Relaxed structures from a DFT study of C2H4 adsorbed on chlorinated monoclinic HfO2(-111), with 2.3 terminal Cl and 6.9 bridging Cl per nm²

They can include metastable forms and reference structures, such as a clean host or a free molecule. Learned potentials proposed many of the starting structures, and made any amorphous part.

A slab (C2Cl24H4Hf36O60), relaxed in r2SCAN+rVV10 with the first 42 atoms held:
126
Lattice="11.8704 0 0 -4.9449 11.0328 0 0 0 32" pbc="T T F"
Cl 4.511 2.11 5
Cl -1.092 5.788 5.001
Cl 5.171 9.465 5
Cl -0.351 2.509 5.469
Cl 5.913 6.187 5.468
Cl 0.31 9.863 5.469
Cl 7.944 3.608 5.684
Cl 2.34 7.286 5.684
Cl -3.265 10.963 5.684
Cl 7.888 0.628 5.99
Cl 2.283 4.305 5.99
Cl -3.322 7.982 5.99
O 10.39 0.469 7.192
Hf 9.594 2.335 7.177
O 4.785 4.146 7.191
Hf 3.989 6.012 7.177
O -0.821 7.824 7.192
Hf -1.616 9.69 7.177
Hf 3.752 2.41 7.281
Hf -1.853 6.087 7.281
Hf 4.412 9.765 7.281
O 4.139 0.48 7.472
O -1.466 4.158 7.473
O 4.799 7.835 7.473
Hf 6.124 0.074 7.667
Hf 0.519 3.752 7.667
Hf 6.784 7.429 7.666
O 1.78 2.051 7.759
O 8.045 5.729 7.76
O 2.44 9.406 7.759
Hf 0.452 0.42 7.875
Hf 6.717 4.098 7.874
Hf 1.112 7.775 7.874
O 5.896 2.092 8.122
O 0.29 5.77 8.122
O 6.556 9.447 8.122
O -0.585 2.196 8.509
O 5.681 5.873 8.509
O 0.076 9.551 8.509
O 8.383 2.891 8.671
O 2.777 6.569 8.671
O -2.828 10.246 8.671
O 3.76 2.921 9.389
O -1.845 6.598 9.388
O 4.42 10.276 9.389
O 6.624 0.19 9.748
O 1.019 3.868 9.747
O 7.284 7.545 9.748
O 0.229 0.289 9.985
O 6.494 3.966 9.986
O 0.889 7.644 9.986
Hf 5.439 2.032 10.284
Hf -0.167 5.71 10.284
Hf 6.098 9.387 10.283
O 4.192 0.409 10.45
O -1.414 4.087 10.451
O 4.851 7.764 10.45
Hf -0.273 2.315 10.623
Hf 5.992 5.993 10.623
Hf 0.387 9.67 10.623
Hf 8.527 3.476 10.667
Hf 2.922 7.155 10.668
Hf -2.682 10.833 10.666
O 9.672 1.69 10.829
O 4.067 5.369 10.829
O -1.538 9.047 10.829
Hf 8.429 0.06 10.982
Hf 2.824 3.739 10.982
Hf -2.781 7.416 10.98
O 1.755 1.821 11.295
O 8.019 5.497 11.294
O 2.414 9.175 11.297
O 7.238 1.907 11.517
O 1.633 5.586 11.515
O -3.971 9.265 11.514
O 4.496 2.842 11.885
O -1.109 6.52 11.883
O 5.157 10.196 11.885
O -0.123 2.906 12.642
O 6.139 6.581 12.643
O 0.537 10.261 12.644
O -2.363 10.944 12.75
O 8.844 3.584 12.751
O 3.24 7.263 12.751
O 7.976 -0.001 13.147
O 2.371 3.679 13.146
O -3.234 7.356 13.141
Hf 1.548 1.679 13.412
Hf 7.811 5.355 13.411
Hf 2.207 9.031 13.413
O 0.209 0.063 13.503
O 6.473 3.733 13.508
O 0.865 7.414 13.503
Hf 7.732 2.021 13.572
Hf 2.125 5.701 13.571
Hf -3.478 9.379 13.565
O 9.716 1.62 13.811
O 4.111 5.3 13.812
O -1.495 8.978 13.811
Hf 4.5 3.37 13.993
Hf -1.108 7.047 13.989
Hf 5.162 10.721 13.992
O 3.462 1.63 14.121
Hf -1.355 3.443 14.136
O -2.144 5.306 14.113
Hf 4.912 7.12 14.143
O 4.121 8.983 14.121
Hf -0.694 10.799 14.138
Cl 6.648 8.821 15.247
Cl 5.987 1.465 15.267
Cl 0.375 5.145 15.264
Cl 0.315 2.169 15.606
Cl 6.586 5.845 15.602
Cl 0.969 9.52 15.608
Cl 8.592 3.256 15.814
Cl 2.967 6.932 15.799
Cl -2.622 10.613 15.812
Cl 3.796 3.67 16.295
Cl -1.835 7.34 16.287
Cl 4.454 11.015 16.294
H 7.129 7.576 18.367
C 6.21 8.146 18.449
H 4.917 6.478 18.45
C 5.023 7.557 18.492
H 6.306 9.225 18.493
H 4.109 8.134 18.574

A slab (C2Cl24H4Hf36O60), relaxed in r2SCAN+rVV10 with the first 42 atoms held:
126
Lattice="11.8704 0 0 -4.9449 11.0328 0 0 0 32" pbc="T T F"
Cl 4.511 2.11 5
Cl -1.092 5.788 5.001
Cl 5.171 9.465 5
Cl -0.351 2.509 5.469
Cl 5.913 6.187 5.468
Cl 0.31 9.863 5.469
Cl 7.944 3.608 5.684
Cl 2.34 7.286 5.684
Cl -3.265 10.963 5.684
Cl 7.888 0.628 5.99
Cl 2.283 4.305 5.99
Cl -3.322 7.982 5.99
O 10.39 0.469 7.192
Hf 9.594 2.335 7.177
O 4.785 4.146 7.191
Hf 3.989 6.012 7.177
O -0.821 7.824 7.192
Hf -1.616 9.69 7.177
Hf 3.752 2.41 7.281
Hf -1.853 6.087 7.281
Hf 4.412 9.765 7.281
O 4.139 0.48 7.472
O -1.466 4.158 7.473
O 4.799 7.835 7.473
Hf 6.124 0.074 7.667
Hf 0.519 3.752 7.667
Hf 6.784 7.429 7.666
O 1.78 2.051 7.759
O 8.045 5.729 7.76
O 2.44 9.406 7.759
Hf 0.452 0.42 7.875
Hf 6.717 4.098 7.874
Hf 1.112 7.775 7.874
O 5.896 2.092 8.122
O 0.29 5.77 8.122
O 6.556 9.447 8.122
O -0.585 2.196 8.509
O 5.681 5.873 8.509
O 0.076 9.551 8.509
O 8.383 2.891 8.671
O 2.777 6.569 8.671
O -2.828 10.246 8.671
O 3.76 2.921 9.388
O -1.845 6.598 9.389
O 4.42 10.277 9.388
O 6.624 0.191 9.748
O 1.019 3.867 9.747
O 7.284 7.545 9.747
O 0.23 0.289 9.986
O 6.495 3.967 9.985
O 0.889 7.644 9.986
Hf 5.439 2.032 10.283
Hf -0.167 5.71 10.284
Hf 6.098 9.387 10.283
O 4.191 0.409 10.45
O -1.413 4.087 10.451
O 4.852 7.764 10.451
Hf -0.272 2.315 10.623
Hf 5.993 5.993 10.622
Hf 0.387 9.671 10.623
Hf 8.528 3.477 10.667
Hf 2.922 7.154 10.666
Hf -2.682 10.832 10.668
O 9.672 1.692 10.829
O 4.067 5.368 10.827
O -1.538 9.046 10.829
Hf 8.429 0.062 10.98
Hf 2.824 3.739 10.982
Hf -2.781 7.417 10.981
O 1.755 1.819 11.296
O 8.021 5.497 11.295
O 2.414 9.175 11.292
O 7.239 1.91 11.516
O 1.634 5.584 11.517
O -3.972 9.264 11.515
O 4.497 2.842 11.884
O -1.108 6.52 11.884
O 5.157 10.199 11.883
O -0.123 2.904 12.643
O 6.145 6.584 12.641
O 0.534 10.261 12.644
O 3.24 7.262 12.749
O 8.846 3.587 12.751
O -2.363 10.94 12.752
O 7.975 0.001 13.143
O 2.371 3.676 13.146
O -3.232 7.357 13.146
Hf 1.548 1.676 13.413
Hf 7.814 5.356 13.412
Hf 2.208 9.032 13.408
O 0.206 0.058 13.505
O 6.474 3.738 13.506
O 0.869 7.41 13.505
Hf 7.73 2.023 13.571
Hf 2.129 5.698 13.571
Hf -3.478 9.378 13.571
O 9.715 1.623 13.81
O 4.114 5.299 13.802
O -1.493 8.978 13.815
Hf 4.501 3.367 13.99
Hf -1.103 7.047 13.991
Hf 5.159 10.724 13.99
O 3.463 1.627 14.12
Hf -1.354 3.444 14.137
O -2.142 5.308 14.118
Hf 4.912 7.12 14.134
O 4.124 8.983 14.11
Hf -0.691 10.797 14.147
Cl 5.986 1.472 15.267
Cl 0.382 5.143 15.266
Cl 6.643 8.821 15.263
Cl 0.31 2.165 15.608
Cl 6.578 5.844 15.606
Cl 0.992 9.521 15.595
Cl 8.592 3.26 15.813
Cl 2.99 6.935 15.81
Cl -2.635 10.61 15.804
Cl 3.768 3.678 16.28
Cl -1.809 7.345 16.294
Cl 4.437 11.016 16.287
H 3.374 1.2 18.31
H -0.782 9.891 18.305
C 4.41 0.945 18.499
C -0.11 10.721 18.496
H 5.082 1.774 18.692
H 0.928 10.472 18.687

A slab (C2Cl24H4Hf36O60), relaxed in r2SCAN+rVV10 with the first 42 atoms held:
126
Lattice="11.8704 0 0 -4.9449 11.0328 0 0 0 32" pbc="T T F"
Cl 4.511 2.11 5
Cl -1.092 5.788 5.001
Cl 5.171 9.465 5
Cl -0.351 2.509 5.469
Cl 5.913 6.187 5.468
Cl 0.31 9.863 5.469
Cl 7.944 3.608 5.684
Cl 2.34 7.286 5.684
Cl -3.265 10.963 5.684
Cl 7.888 0.628 5.99
Cl 2.283 4.305 5.99
Cl -3.322 7.982 5.99
O 10.39 0.469 7.192
Hf 9.594 2.335 7.177
O 4.785 4.146 7.191
Hf 3.989 6.012 7.177
O -0.821 7.824 7.192
Hf -1.616 9.69 7.177
Hf 3.752 2.41 7.281
Hf -1.853 6.087 7.281
Hf 4.412 9.765 7.281
O 4.139 0.48 7.472
O -1.466 4.158 7.473
O 4.799 7.835 7.473
Hf 6.124 0.074 7.667
Hf 0.519 3.752 7.667
Hf 6.784 7.429 7.666
O 1.78 2.051 7.759
O 8.045 5.729 7.76
O 2.44 9.406 7.759
Hf 0.452 0.42 7.875
Hf 6.717 4.098 7.874
Hf 1.112 7.775 7.874
O 5.896 2.092 8.122
O 0.29 5.77 8.122
O 6.556 9.447 8.122
O -0.585 2.196 8.509
O 5.681 5.873 8.509
O 0.076 9.551 8.509
O 8.383 2.891 8.671
O 2.777 6.569 8.671
O -2.828 10.246 8.671
O 3.76 2.921 9.389
O -1.846 6.598 9.389
O 4.42 10.277 9.388
O 6.624 0.191 9.748
O 1.019 3.867 9.748
O 7.284 7.545 9.747
O 0.229 0.289 9.986
O 6.495 3.966 9.985
O 0.889 7.643 9.986
Hf 5.438 2.032 10.284
Hf -0.167 5.71 10.284
Hf 6.098 9.387 10.283
O 4.191 0.409 10.45
O -1.413 4.087 10.452
O 4.851 7.764 10.451
Hf -0.273 2.315 10.623
Hf 5.992 5.993 10.622
Hf 0.386 9.671 10.623
Hf 8.528 3.477 10.667
Hf 2.922 7.154 10.667
Hf -2.683 10.832 10.668
O 9.672 1.692 10.829
O 4.067 5.368 10.827
O -1.538 9.046 10.829
Hf 8.429 0.062 10.981
Hf 2.824 3.739 10.982
Hf -2.781 7.417 10.981
O 1.755 1.819 11.296
O 8.021 5.497 11.295
O 2.414 9.175 11.293
O 7.238 1.909 11.517
O 1.633 5.584 11.517
O -3.972 9.264 11.515
O 4.496 2.841 11.885
O -1.109 6.519 11.884
O 5.156 10.198 11.883
O -0.123 2.904 12.643
O 6.144 6.584 12.641
O 0.533 10.261 12.643
O 3.239 7.262 12.749
O 8.845 3.587 12.752
O -2.364 10.94 12.751
O 7.975 0.001 13.144
O 2.37 3.676 13.146
O -3.233 7.357 13.146
Hf 1.548 1.675 13.413
Hf 7.813 5.356 13.412
Hf 2.207 9.032 13.409
O 0.205 0.058 13.503
O 6.473 3.737 13.506
O 0.868 7.41 13.506
Hf 7.73 2.022 13.572
Hf 2.127 5.698 13.572
Hf -3.479 9.378 13.57
O 9.714 1.623 13.811
O 4.113 5.299 13.803
O -1.494 8.978 13.815
Hf 4.5 3.367 13.99
Hf -1.104 7.047 13.991
Hf 5.158 10.724 13.99
O 3.463 1.627 14.12
Hf -1.355 3.443 14.137
O -2.143 5.308 14.119
Hf 4.911 7.12 14.134
O 4.123 8.983 14.11
Hf -0.691 10.797 14.146
Cl 5.985 1.471 15.268
Cl 0.381 5.143 15.266
Cl 6.642 8.82 15.262
Cl 0.31 2.166 15.608
Cl 6.577 5.843 15.606
Cl 0.99 9.523 15.596
Cl 8.591 3.259 15.814
Cl 2.988 6.935 15.81
Cl -2.641 10.61 15.799
Cl 3.769 3.678 16.281
Cl -1.808 7.347 16.295
Cl 4.437 11.016 16.287
H 3.331 1.183 18.25
H -0.85 9.866 18.306
C 4.357 0.92 18.48
C -0.177 10.692 18.511
H 5.03 1.744 18.687
H 0.85 10.436 18.744

A slab (C2Cl24H4Hf36O60), relaxed in r2SCAN+rVV10 with the first 42 atoms held:
126
Lattice="11.8704 0 0 -4.9449 11.0328 0 0 0 32" pbc="T T F"
Cl 4.511 2.11 5
Cl -1.092 5.788 5.001
Cl 5.171 9.465 5
Cl -0.351 2.509 5.469
Cl 5.913 6.187 5.468
Cl 0.31 9.863 5.469
Cl 7.944 3.608 5.684
Cl 2.34 7.286 5.684
Cl -3.265 10.963 5.684
Cl 7.888 0.628 5.99
Cl 2.283 4.305 5.99
Cl -3.322 7.982 5.99
O 10.39 0.469 7.192
Hf 9.594 2.335 7.177
O 4.785 4.146 7.191
Hf 3.989 6.012 7.177
O -0.821 7.824 7.192
Hf -1.616 9.69 7.177
Hf 3.752 2.41 7.281
Hf -1.853 6.087 7.281
Hf 4.412 9.765 7.281
O 4.139 0.48 7.472
O -1.466 4.158 7.473
O 4.799 7.835 7.473
Hf 6.124 0.074 7.667
Hf 0.519 3.752 7.667
Hf 6.784 7.429 7.666
O 1.78 2.051 7.759
O 8.045 5.729 7.76
O 2.44 9.406 7.759
Hf 0.452 0.42 7.875
Hf 6.717 4.098 7.874
Hf 1.112 7.775 7.874
O 5.896 2.092 8.122
O 0.29 5.77 8.122
O 6.556 9.447 8.122
O -0.585 2.196 8.509
O 5.681 5.873 8.509
O 0.076 9.551 8.509
O 8.383 2.891 8.671
O 2.777 6.569 8.671
O -2.828 10.246 8.671
O 3.76 2.921 9.388
O -1.845 6.599 9.388
O 4.42 10.276 9.388
O 6.624 0.19 9.748
O 1.019 3.868 9.747
O 7.284 7.546 9.747
O 0.23 0.289 9.986
O 6.494 3.966 9.986
O 0.89 7.644 9.986
Hf 5.439 2.032 10.284
Hf -0.167 5.71 10.284
Hf 6.099 9.387 10.283
O 4.852 7.764 10.45
O 4.192 0.409 10.451
O -1.413 4.087 10.451
Hf -0.273 2.315 10.622
Hf 5.992 5.994 10.623
Hf 0.388 9.67 10.623
Hf 8.528 3.476 10.666
Hf 2.923 7.155 10.668
Hf -2.682 10.832 10.667
O 9.673 1.691 10.827
O 4.067 5.369 10.829
O -1.538 9.047 10.829
Hf 8.429 0.061 10.981
Hf 2.824 3.739 10.981
Hf -2.781 7.418 10.98
O 1.756 1.82 11.295
O 8.019 5.498 11.292
O 2.415 9.174 11.296
O 7.239 1.907 11.517
O 1.633 5.586 11.515
O -3.972 9.265 11.516
O 4.497 2.842 11.884
O -1.109 6.521 11.883
O 5.157 10.197 11.884
O -0.12 2.907 12.641
O 6.139 6.584 12.643
O 0.537 10.26 12.643
O 8.844 3.584 12.749
O 3.242 7.263 12.752
O -2.364 10.942 12.751
O 2.372 3.679 13.146
O -3.235 7.357 13.143
O 3.031 11.032 13.145
Hf 1.548 1.679 13.411
Hf 7.813 5.355 13.408
Hf 2.208 9.031 13.413
O 0.209 0.06 13.506
O 6.474 3.733 13.505
O 0.866 7.414 13.504
Hf 7.733 2.02 13.571
Hf 2.127 5.701 13.571
Hf -3.48 9.378 13.571
O 9.719 1.622 13.802
O 4.112 5.3 13.814
O -1.495 8.978 13.81
Hf 4.502 3.37 13.991
Hf -1.106 7.047 13.989
Hf 5.161 10.723 13.989
O 3.463 1.63 14.12
Hf -1.354 3.443 14.133
O -2.141 5.306 14.11
Hf 4.915 7.12 14.145
O 4.123 8.982 14.12
Hf -0.694 10.799 14.137
Cl 5.986 1.466 15.266
Cl 0.377 5.143 15.263
Cl 6.645 8.827 15.265
Cl 0.313 2.166 15.606
Cl 6.596 5.846 15.595
Cl 0.971 9.521 15.608
Cl 8.594 3.259 15.81
Cl 2.968 6.932 15.802
Cl -2.619 10.614 15.813
Cl 9.373 0.002 16.279
Cl 3.8 3.67 16.295
Cl -1.829 7.339 16.286
H 4.843 6.226 18.32
H 4.033 8.56 18.271
C 5.506 7.066 18.497
C 5.07 8.318 18.471
H 5.733 9.157 18.65
H 6.545 6.83 18.699
